Computed values

SevenNet-0 (machine-learned potential) run on Zr3Ti4N7 (space group C2/m), neutral Ti vacancy (site 2 of 2), 42-atom cell, from the pure elements finished: formation enthalpy = 3.39 eV
PBE+D3(BJ) run on Sb2SSeTe (space group R3m), neutral Se_Sb defect (6-fold site), supercell size: 35 atoms, reference: pure elements finished: formation enthalpy = 1.61 eV
PBE run on Ti2ZrC3 (space group P-3m1), neutral V_C defect (next to 6 Ti), supercell size: 24 atoms, reference: pure elements finished: formation enthalpy = 0.90 eV
r2SCAN run on InAlSb2 (space group P-4m2), neutral In vacancy, 32-atom cell, from the pure elements finished: formation enthalpy = 2.95 eV